First-principles data

formula, symmetry, case, method, result
Sc3Zr, -, "(0001)-oriented slab, about 8 Å thick, with Y for the outermost Sc", GGA-PBEsol, work function 3.69 eV
Sc2Ir, "Fd-3m, #227", "Hf_{Sc} (6-fold site), 1 in 16", TPSS, density of states within about 0.4 eV of the Fermi level 0.794 states/eV per atom
AgTl2CrCl6, "C2/m, #12", -, PET-OMat-S (machine-learned potential), formation energy -1.13 eV per atom
Zr3Cu4Al2 (100), "C2/m, #12", 8.7 Å film, GGA-PBEsol, surface energy 1.80 J/m²
MgTi5N6, "C2/m, #12", "Zr_{Ti} (site 3 of 3), 1 in 15", PET-OMAD-S (machine-learned potential), substitution energy 0.48 eV
KCu2NbSe4, Pm, "Cd substituting for Cu (site 2 of 2), 1 in 8", PBEsol+DMFT, largest lasting moment of a d shell in the paramagnet 0.761 μB; largest instantaneous moment of a d shell 1.762 μB
Yb3Co, "Pnma, #62", -, r²SCAN, lattice constant a 7.236 Å; lattice constant b 9.049 Å; lattice constant c 6.121 Å; density 9.582 g/cm³; mean distance to the nearest neighbour 2.739 Å; shortest distance between two atoms 2.684 Å
La5Ga4Al, "P4/mmm, #123", "neutral Vac_{Al}, 40-atom cell, from the pure elements", MACE-MPA-0 (machine-learned potential), formation energy 1.00 eV
Sc2Fe3Ir, "R-3m, #166", "neutral Sc_{Ir}, 24-atom cell, from the pure elements", PET-OMat-S (machine-learned potential), formation energy 2.76 eV
InNbO4, Pnc2, "neutral Nb interstitial, 24-atom cell", HSE, calculated widest gap near the Fermi level 2.055 eV; calculated gap between filled and empty levels 0.889 eV; net spin moment of the cell 1 μB; largest spin moment on one atom 0.299 μB
LaPtGe2, Cmcm, "(001) surface, 8.8 Å film", r²SCAN, density of states within about 0.2 eV of the Fermi level 0.444 states/eV per atom
SrRh4P3, P4/mmm, -, PBEsol+DMFT, largest lasting moment of a d shell in the paramagnet 0.046 μB; largest instantaneous moment of a d shell 1.199 μB
La2ScTiO6, "P2_1/c, #14", -, r²SCAN, net magnetic moment 0.10 μB per atom
BaTeI, "Immm, #71", -, r²SCAN, volume 44.8 Å³ per atom
LuPb2 (101), "I4/mmm, #139", 7.3 Å film, GGA-PBEsol, density of states within about 0.2 eV of the Fermi level 0.837 states/eV per atom
AuSnSbTe3, "P2_1/m, #11", -, mTASK, calculated smallest direct gap 0.903 eV